Simulation summary

When Au2Ca [Imma] (monocrystalline with (001) top facet, current flow in the plane of that facet and normal to [100], zero surface specularity) is calculated with r²SCAN + a Boltzmann size-effect model (remark: not checked against measurements; its bulk resistivity comes from a calculation that missed its lab check), the resistivity of a 5 nm wide square wire at 295 K is 50.5 μΩ·cm, the resistivity of a 10 nm wide square wire at 295 K is 34.0 μΩ·cm and the resistivity of a 20 nm wide square wire at 295 K is 25.5 μΩ·cm.